Calculated properties

r²SCAN+rVV10 run on Cs2PdBrCl5 [I4mm] finished: average volume of cesium atoms by Bader partitioning = 34.8 Å^3, average volume of palladium atoms by Bader partitioning = 12.8 Å^3, average volume of bromine atoms by Bader partitioning = 33.3 Å^3, average volume of chlorine atoms by Bader partitioning = 29.6 Å^3
r²SCAN run on Pb4La3BiO14 [C2] finished: average volume of lead atoms by Bader partitioning = 14.3 Å^3, average volume of lanthanum atoms by Bader partitioning = 18.6 Å^3, average volume of bismuth atoms by Bader partitioning = 18.7 Å^3, average volume of oxygen atoms by Bader partitioning = 14.4 Å^3
r²SCAN+rVV10 run on Ca2LaYTe4 [P2/m] finished: average volume of calcium atoms by Bader partitioning = 14.6 Å^3, average volume of lanthanum atoms by Bader partitioning = 24.3 Å^3, average volume of yttrium atoms by Bader partitioning = 17.9 Å^3, average volume of tellurium atoms by Bader partitioning = 44.9 Å^3
r²SCAN run on Co5Ir3 [C2/c] finished: average volume of cobalt atoms by Bader partitioning = 10.1 Å^3, average volume of iridium atoms by Bader partitioning = 15.8 Å^3